Computed values

Q: What does DFT (PBEsol) give for HfPtSi (space group Pnma, orthorhombic) (r2SCAN structure, axes b < a < c)?
A: The ballistic conductance per area (across the (111) plane) is 0.0588 ×10¹⁵ S/m².

Q: What does DFT (r2SCAN) give for NiAs2 (space group Pbca) (r2SCAN structure, axes a < b < c)?
A: The ballistic conductance per area (across the (111) plane) is 0.130 ×10¹⁵ S/m².

Q: What does DFT (PBEsol) give for ZrRe2 (space group P6_3/mmc, hexagonal) (r2SCAN structure)?
A: The ballistic conductance per area (across the (0001) plane) is 0.655 ×10¹⁵ S/m², the ballistic conductance per area (across the (10-10) plane) is 0.620 ×10¹⁵ S/m², the ballistic conductance per area (across the (11-20) plane) is 0.626 ×10¹⁵ S/m² and the ballistic conductance per area (across the (10-11) plane) is 0.651 ×10¹⁵ S/m².

Task: estimate the RPBE result for PdAl (space group P213) (remark: not checked against measurements).
Answer: ballistic conductance per area (across the (001) plane) 0.425 ×10¹⁵ S/m², ballistic conductance per area (across the (110) plane) 0.410 ×10¹⁵ S/m², ballistic conductance per area (across the (111) plane) 0.425 ×10¹⁵ S/m² and ballistic conductance per area (mean over all planes) 0.421 ×10¹⁵ S/m²

Task: estimate the DFT (r2SCAN) result for K (space group Im-3m, cubic) (r2SCAN structure).
Answer: ballistic conductance per area (across the (001) plane) 0.328 ×10¹⁵ S/m², ballistic conductance per area (across the (110) plane) 0.327 ×10¹⁵ S/m² and ballistic conductance per area (across the (111) plane) 0.327 ×10¹⁵ S/m²

Task: estimate the LAK result for HfOsSi (space group P-62m, hexagonal) (r2SCAN structure).
Answer: ballistic conductance per area (across the (0001) plane) 0.811 ×10¹⁵ S/m², ballistic conductance per area (across the (10-10) plane) 0.262 ×10¹⁵ S/m², ballistic conductance per area (across the (11-20) plane) 0.260 ×10¹⁵ S/m² and ballistic conductance per area (across the (10-11) plane) 0.708 ×10¹⁵ S/m²

Q: What does DFT (r2SCAN) give for Ca2Pd2Cd (space group Immm) (r2SCAN structure, axes a < b < c)?
A: The ballistic conductance per area (across the (001) plane) is 0.401 ×10¹⁵ S/m², the ballistic conductance per area (across the (100) plane) is 0.609 ×10¹⁵ S/m², the ballistic conductance per area (across the (010) plane) is 0.508 ×10¹⁵ S/m², the ballistic conductance per area (across the (110) plane) is 0.588 ×10¹⁵ S/m², the ballistic conductance per area (across the (101) plane) is 0.606 ×10¹⁵ S/m² and the ballistic conductance per area (across the (011) plane) is 0.491 ×10¹⁵ S/m².

Q: What does hybrid DFT (HSE06) give for h-HfRuP (remark: not checked against measurements; the lattice has imaginary phonons at 295 K in one or more functionals)?
A: The ballistic conductance per area (across the (0001) plane) is 0.527 ×10¹⁵ S/m², the ballistic conductance per area (across the (10-10) plane) is 0.285 ×10¹⁵ S/m², the ballistic conductance per area (across the (11-20) plane) is 0.285 ×10¹⁵ S/m², the ballistic conductance per area (across the (10-11) plane) is 0.474 ×10¹⁵ S/m² and the ballistic conductance per area (mean over all planes) is 0.388 ×10¹⁵ S/m².

Q: What does LAK give for InNbS2 (space group P-6m2, hexagonal) (r2SCAN structure)?
A: The ballistic conductance per area (across the (0001) plane) is 0.197 ×10¹⁵ S/m², the ballistic conductance per area (across the (10-10) plane) is 0.326 ×10¹⁵ S/m², the ballistic conductance per area (across the (11-20) plane) is 0.318 ×10¹⁵ S/m² and the ballistic conductance per area (across the (10-11) plane) is 0.324 ×10¹⁵ S/m².

Task: estimate the DFT (PBEsol) result for Ti3SiC2 MAX phase (remark: not checked against measurements).
Answer: ballistic conductance per area (across the (0001) plane) 0.454 ×10¹⁵ S/m², ballistic conductance per area (across the (10-10) plane) 0.463 ×10¹⁵ S/m², ballistic conductance per area (across the (11-20) plane) 0.464 ×10¹⁵ S/m², ballistic conductance per area (across the (10-11) plane) 0.473 ×10¹⁵ S/m² and ballistic conductance per area (mean over all planes) 0.489 ×10¹⁵ S/m²

Task: estimate the r2SCAN + spin-orbit coupling result for MgOs3B4 (space group Cmcm, orthorhombic) (r2SCAN structure, axes a < c < b).
Answer: ballistic conductance per area (across the (111) plane) 0.439 ×10¹⁵ S/m²

Task: estimate the DFT (PBEsol) result for Y3Pd2 (space group R-3, rhombohedral) (r2SCAN structure) (remark: a lower, magnetic state may exist).
Answer: ballistic conductance per area (across the (0001) plane) 0.314 ×10¹⁵ S/m², ballistic conductance per area (across the (10-10) plane) 0.261 ×10¹⁵ S/m², ballistic conductance per area (across the (11-20) plane) 0.260 ×10¹⁵ S/m² and ballistic conductance per area (across the (10-11) plane) 0.277 ×10¹⁵ S/m²

Task: estimate the hybrid DFT (HSE06) result for YZnGe (space group P6_3/mmc, hexagonal) (r2SCAN structure).
Answer: ballistic conductance per area (across the (0001) plane) 0.132 ×10¹⁵ S/m², ballistic conductance per area (across the (10-10) plane) 0.195 ×10¹⁵ S/m², ballistic conductance per area (across the (11-20) plane) 0.194 ×10¹⁵ S/m² and ballistic conductance per area (across the (10-11) plane) 0.195 ×10¹⁵ S/m²

Task: estimate the hybrid DFT (HSE06) result for Zr2PbC MAX phase (r2SCAN structure).
Answer: ballistic conductance per area (across the (0001) plane) 0.270 ×10¹⁵ S/m², ballistic conductance per area (across the (10-10) plane) 0.620 ×10¹⁵ S/m², ballistic conductance per area (across the (11-20) plane) 0.618 ×10¹⁵ S/m² and ballistic conductance per area (across the (10-11) plane) 0.615 ×10¹⁵ S/m²

Task: estimate the LAK result for Chevrel phase LiMo6Se8 (space group R-3) (r2SCAN structure).
Answer: ballistic conductance per area (across the (0001) plane) 0.172 ×10¹⁵ S/m², ballistic conductance per area (across the (10-10) plane) 0.170 ×10¹⁵ S/m², ballistic conductance per area (across the (11-20) plane) 0.165 ×10¹⁵ S/m² and ballistic conductance per area (across the (10-11) plane) 0.162 ×10¹⁵ S/m²

Task: estimate the DFT (PBEsol) result for BaPtSn3 (space group I4mm, tetragonal) (r2SCAN structure).
Answer: ballistic conductance per area (across the (001) plane) 0.288 ×10¹⁵ S/m², ballistic conductance per area (across the (100) plane) 0.373 ×10¹⁵ S/m², ballistic conductance per area (across the (110) plane) 0.372 ×10¹⁵ S/m², ballistic conductance per area (across the (101) plane) 0.369 ×10¹⁵ S/m² and ballistic conductance per area (across the (111) plane) 0.370 ×10¹⁵ S/m²

Task: estimate the DFT (r2SCAN) result for Sc3P2 (space group Pnma, orthorhombic) (r2SCAN structure, axes b < a < c).
Answer: ballistic conductance per area (across the (111) plane) 0.319 ×10¹⁵ S/m²

Task: estimate the hybrid DFT (HSE06) result for Li2PdSb (space group F-43m) (r2SCAN structure).
Answer: ballistic conductance per area (across the (001) plane) 0.624 ×10¹⁵ S/m², ballistic conductance per area (across the (110) plane) 0.632 ×10¹⁵ S/m² and ballistic conductance per area (across the (111) plane) 0.660 ×10¹⁵ S/m²

Q: What does LAK give for Nb7Ru6B8 (space group P6/m, hexagonal) (r2SCAN structure)?
A: The ballistic conductance per area (across the (0001) plane) is 0.460 ×10¹⁵ S/m², the ballistic conductance per area (across the (10-10) plane) is 0.211 ×10¹⁵ S/m², the ballistic conductance per area (across the (11-20) plane) is 0.209 ×10¹⁵ S/m² and the ballistic conductance per area (across the (10-11) plane) is 0.440 ×10¹⁵ S/m².

Task: estimate the DFT (PBEsol) result for YOsB4 (space group Pbam, orthorhombic) (r2SCAN structure, axes c < a < b).
Answer: ballistic conductance per area (across the (111) plane) 0.262 ×10¹⁵ S/m²

Task: estimate the hybrid DFT (HSE06) result for Y2Au2Sn (space group P4_2/mnm, tetragonal) (r2SCAN structure).
Answer: ballistic conductance per area (across the (001) plane) 0.346 ×10¹⁵ S/m², ballistic conductance per area (across the (100) plane) 0.187 ×10¹⁵ S/m², ballistic conductance per area (across the (110) plane) 0.188 ×10¹⁵ S/m², ballistic conductance per area (across the (101) plane) 0.303 ×10¹⁵ S/m² and ballistic conductance per area (across the (111) plane) 0.281 ×10¹⁵ S/m²

Task: estimate the r2SCAN + spin-orbit coupling result for SrIrGe3 (space group I4mm, tetragonal) (r2SCAN structure).
Answer: ballistic conductance per area (across the (001) plane) 0.444 ×10¹⁵ S/m², ballistic conductance per area (across the (100) plane) 0.320 ×10¹⁵ S/m², ballistic conductance per area (across the (110) plane) 0.314 ×10¹⁵ S/m², ballistic conductance per area (across the (101) plane) 0.360 ×10¹⁵ S/m² and ballistic conductance per area (across the (111) plane) 0.335 ×10¹⁵ S/m²

Task: estimate the DFT (PBEsol) result for BaRu2P2 (space group I4/mmm) (r2SCAN structure).
Answer: ballistic conductance per area (across the (001) plane) 0.248 ×10¹⁵ S/m², ballistic conductance per area (across the (100) plane) 0.343 ×10¹⁵ S/m², ballistic conductance per area (across the (110) plane) 0.333 ×10¹⁵ S/m², ballistic conductance per area (across the (101) plane) 0.341 ×10¹⁵ S/m² and ballistic conductance per area (across the (111) plane) 0.331 ×10¹⁵ S/m²

Q: What does TASK give for Al8Mo3 (space group C2/m, monoclinic) (remark: not checked against measurements; it has a gap in HSE06, so may be no metal)?
A: The ballistic conductance per area (across the (001) plane) is 0.0159 ×10¹⁵ S/m², the ballistic conductance per area (across the (100) plane) is 0.0163 ×10¹⁵ S/m², the ballistic conductance per area (across the (010) plane) is 0.0111 ×10¹⁵ S/m², the ballistic conductance per area (across the (110) plane) is 0.0120 ×10¹⁵ S/m², the ballistic conductance per area (across the (101) plane) is 0.0166 ×10¹⁵ S/m² and the ballistic conductance per area (across the (011) plane) is 0.0119 ×10¹⁵ S/m².